First-principles data

crystal, space group, method, remark, result
CuFeP2O7, P1, r2SCAN+U, -, elastic constant (C45) -5.6 GPa; elastic constant (C46) 0.1 GPa; elastic constant (C56) -6.0 GPa
FeGa2GeO6, C2/c, r2SCAN+U, -, elastic constant (C44) 86.9 GPa; elastic constant (C55) 73.5 GPa; elastic constant (C66) 49.2 GPa; elastic constant (C15) 7.2 GPa; elastic constant (C25) 27.6 GPa; elastic constant (C35) -15.7 GPa
Gd(OH)2Cl, P21/m, r2SCAN meta-GGA, -, elastic constant (C44) 39.6 GPa; elastic constant (C55) 10.9 GPa; elastic constant (C66) 51.3 GPa; elastic constant (C15) -11.6 GPa; elastic constant (C25) 7.0 GPa; elastic constant (C35) -9.0 GPa
SbSBr, Pnma, r2SCAN+rVV10, -, elastic constant (C44) 17.8 GPa; elastic constant (C55) 14.5 GPa; elastic constant (C66) 8.8 GPa
C6H4Cl2CuN2S, P21/m, r2SCAN+rVV10, -, elastic constant (C44) 12.4 GPa; elastic constant (C55) 7.9 GPa; elastic constant (C66) 3.8 GPa; elastic constant (C15) -0.4 GPa; elastic constant (C25) -1.8 GPa; elastic constant (C35) -5.7 GPa
CrZr2Se4, C2/m, r2SCAN meta-GGA, -, elastic constant (C44) 49.3 GPa; elastic constant (C55) 45.3 GPa; elastic constant (C66) 26.3 GPa; elastic constant (C15) -7.2 GPa; elastic constant (C25) 4.2 GPa; elastic constant (C35) 1.3 GPa
U2O2Cl5, Cmmm, r2SCAN+U, -, elastic constant (C11) 106 GPa; elastic constant (C12) 27.8 GPa; elastic constant (C13) 8.6 GPa; elastic constant (C22) 51.3 GPa; elastic constant (C23) 4.5 GPa; elastic constant (C33) 265 GPa
Y2Ga9Sn, P4/mmm, r2SCAN meta-GGA, elastically unstable, elastic constant (C11) 95.2 GPa; elastic constant (C12) 49.0 GPa; elastic constant (C13) 49.8 GPa; elastic constant (C33) 99.2 GPa; elastic constant (C44) -23.8 GPa; elastic constant (C66) 33.9 GPa
ZnMnSnSe4, Imma, r2SCAN meta-GGA, -, elastic constant (C44) 37.2 GPa; elastic constant (C55) 33.7 GPa; elastic constant (C66) 15.5 GPa
Ba2Bi3, Immm, r2SCAN+rVV10, -, elastic constant (C11) 55.1 GPa; elastic constant (C12) 35.4 GPa; elastic constant (C13) 22.9 GPa; elastic constant (C22) 65.7 GPa; elastic constant (C23) 12.2 GPa; elastic constant (C33) 71.1 GPa
Nb2F13, P-1, r2SCAN+rVV10, -, elastic constant (C24) 4.3 GPa; elastic constant (C25) 0.4 GPa; elastic constant (C26) -4.1 GPa; elastic constant (C34) 3.8 GPa; elastic constant (C35) -3.8 GPa; elastic constant (C36) 6.5 GPa
C8H8O4Zn, P-1, r2SCAN+rVV10, -, elastic constant (C11) 46.6 GPa; elastic constant (C12) 13.4 GPa; elastic constant (C13) 14.7 GPa; elastic constant (C22) 35.2 GPa; elastic constant (C23) 4.4 GPa; elastic constant (C33) 26.5 GPa
Ba2BiV3O11, P21/c, r2SCAN meta-GGA, -, elastic constant (C44) 24.6 GPa; elastic constant (C55) 11.9 GPa; elastic constant (C66) 24.1 GPa; elastic constant (C15) 0.3 GPa; elastic constant (C25) 0.2 GPa; elastic constant (C35) 0.6 GPa
SrB2Se4, Cc, r2SCAN meta-GGA, -, elastic constant (C11) 43.5 GPa; elastic constant (C12) 23.2 GPa; elastic constant (C13) 20.0 GPa; elastic constant (C22) 45.5 GPa; elastic constant (C23) 24.0 GPa; elastic constant (C33) 72.6 GPa
WMoNiP3, C2/m, r2SCAN meta-GGA, -, elastic constant (C44) 107 GPa; elastic constant (C55) 103 GPa; elastic constant (C66) 151 GPa; elastic constant (C15) 42.5 GPa; elastic constant (C25) -1.0 GPa; elastic constant (C35) -26.5 GPa
Mg6Bi2AsN, Fm-3m, r2SCAN meta-GGA, -, elastic constant (C11) 125 GPa; elastic constant (C12) 31.0 GPa; elastic constant (C44) 31.8 GPa
Dy2Cr2C3, C2/m, r2SCAN meta-GGA, -, elastic constant (C44) 56.4 GPa; elastic constant (C55) 91.2 GPa; elastic constant (C66) 97.8 GPa; elastic constant (C15) -33.1 GPa; elastic constant (C25) 12.2 GPa; elastic constant (C35) 28.3 GPa
SbS8Cl3, P-1, r2SCAN+rVV10, -, elastic constant (C45) 0.1 GPa; elastic constant (C46) 0.2 GPa; elastic constant (C56) 0.8 GPa
ZnSnF6, P-31c, r2SCAN meta-GGA, -, elastic constant (C11) 58.5 GPa; elastic constant (C12) 14.8 GPa; elastic constant (C13) 30.3 GPa; elastic constant (C33) 103 GPa; elastic constant (C44) 42.9 GPa; elastic constant (C15) -1.6 GPa
BaLaIn2Sn2, P-3m1, r2SCAN meta-GGA, -, elastic constant (C11) 94.3 GPa; elastic constant (C12) 23.3 GPa; elastic constant (C13) 25.9 GPa; elastic constant (C33) 51.5 GPa; elastic constant (C44) 32.3 GPa; elastic constant (C14) -15.2 GPa
Zr4Ta2C5, C2/m, r2SCAN meta-GGA, -, elastic constant (C46) 20.2 GPa
La2FeAl, Cm, r2SCAN meta-GGA, -, elastic constant (C46) 2.8 GPa
CuZnCr4S8, F-43m, r2SCAN meta-GGA, -, elastic constant (C11) 140 GPa; elastic constant (C12) 73.2 GPa; elastic constant (C44) 38.3 GPa
NdRu2Ge2, I4/mmm, r2SCAN meta-GGA, -, elastic constant (C11) 236 GPa; elastic constant (C12) 106 GPa; elastic constant (C13) 87.7 GPa; elastic constant (C33) 196 GPa; elastic constant (C44) 66.5 GPa; elastic constant (C66) 93.7 GPa